First-principles data

MACE-MPA-0 (machine-learned potential) predicts that cubic SrScZnTaO6 (F-43m) has a formation energy of -2.52 eV/atom.

PBE+D3(BJ) predicts that BeGeSb2 (P3m1) (remark: doubtful: it includes the strain energy of another functional's geometry) has a formation energy of 0.14 eV/atom.

PBE+D3(BJ) predicts that tetragonal WAs2 (I4/mmm) has a formation energy of 0.19 eV/atom.

LDA gives monoclinic MoSnTe4 (P2/m) (remark: doubtful: it includes the strain energy of another functional's geometry) a formation energy of -0.08 eV/atom.

PBE predicts that monoclinic B3Al3As3Bi2Sb (Cm) has a formation energy of 0.13 eV/atom.

r2SCAN gives Ca2GaPb (Amm2) (remark: doubtful: it includes the strain energy of another functional's geometry) a formation energy of -0.58 eV/atom.

PET-OMat-S (machine-learned potential) predicts that tetragonal Be12Co (I4/mmm) has a formation energy of -0.07 eV/atom.

Measurements on MnS (cubic) find a formation enthalpy of -1.11 eV/atom (298 K). PET-OMat-S (machine-learned potential) gives orthorhombic MnS (Cmc2_1) (remark: doubtful) a formation energy of -0.53 eV/atom.

PBE gives monoclinic Li2PdO2 (C2) a formation energy of -1.27 eV/atom.

PBEsol predicts that tetragonal MgLaTiO4 (I4mm) has a formation energy of -2.68 eV/atom.

PBEsol predicts that Sn3Ge2Si (P3m1) has a formation energy of 0.12 eV/atom.

vdW-DF-cx predicts that triclinic InAl2GaN3Sb (P1) (remark: doubtful: it includes the strain energy of another functional's geometry) has a formation energy of -0.47 eV/atom.

revPBE predicts that orthorhombic TiNbGe4 (F222) has a formation energy of -0.32 eV/atom.

r2SCAN predicts that tetragonal SnPb3Se3Te (P4mm) (remark: doubtful: it includes the strain energy of another functional's geometry) has a formation energy of -0.55 eV/atom.

PBE gives triclinic Hf3WO8 (P1) a formation energy of -2.92 eV/atom.

PET-OMat-S (machine-learned potential) predicts that rhombohedral Y3Sc3AlN7 (R3m) has a formation energy of -1.69 eV/atom.

SevenNet-l3i5 (machine-learned potential) predicts that orthorhombic ZrMo3Si8 (C222) has a formation energy of -0.48 eV/atom.

rSCAN gives MoSn2S2Se4 (P-3m1) (remark: doubtful: it includes the strain energy of another functional's geometry) a formation energy of -0.39 eV/atom.

PET-OMat-S (machine-learned potential) gives a 2D form of VSSe a formation energy of -0.79 eV/atom.

PBEsol gives cubic Co2NiGe (Fm-3m) a formation energy of -0.13 eV/atom.

LDA gives orthorhombic Hf2ZrNbO8 (Pmm2) (remark: doubtful: it includes the strain energy of another functional's geometry) a formation energy of -3.58 eV/atom.

PBE gives orthorhombic Al3NbO7 (Cmmm) a formation energy of -2.29 eV/atom.

SevenNet-0 (machine-learned potential) gives orthorhombic NbMoN2 (Pmm2) a formation energy of -0.64 eV/atom.

PBE gives Mo3Ag (Pm-3m) a formation energy of 0.44 eV/atom.